{"formula": "TiSiC2", "sg": "Cm", "case": "P-on-C substitution (PC) (site 8 of 8), substitution level 1/24", "xc": "LDA", "net magnetic moment of the simulation cell (spin only) [Bohr magnetons]": 0.929, "largest on-site spin moment [Bohr magnetons]": 0.184}
{"formula": "AgGaSeS", "sg": "I212121", "xc": "PET-MAD-S 1.6 (machine-learned potential)", "alloy formation enthalpy from the I-42d parent compounds AgGaS2 and AgGaSe2 [meV per atom]": 4.094}
{"formula": "LaPd2Ge2(100) slab", "sg": "I4/mmm", "case": "8.8-Å-thick slab", "xc": "PBE", "average distance from each atom to its closest neighbor [Å]": 2.637, "separation of the film's two opposite outermost atomic planes [Å]": 6.985, "shortest nearest-neighbor distance [Å]": 2.499}
{"formula": "CoCuAl2", "sg": "P4/mmm", "xc": "PET-OMat-S (machine-learned potential)", "incompressibility [GPa]": 140}